Task: estimate the LAK on r2SCAN geometries result for an O atom (bonded to 1 In, 1 Ga and 1 Zn; 3.49 Å from the defect) at an O vacancy holding one H (charge +1; as H on metal; the missing O was bonded to 1 In, 1 Ga and 1 Zn; nearest metals Ga at 1.5 Å, Zn at 2.4 Å, In at 3.3 Å, Zn at 3.4 Å and Zn at 3.4 Å) in InGaZnO4 in a low-density amorphous state at 5.24 g/cm³ (remark: such values missed their lab check; a learned potential made the glass).
Answer: quadrupole coupling C_Q of ¹⁷O 4.68 MHz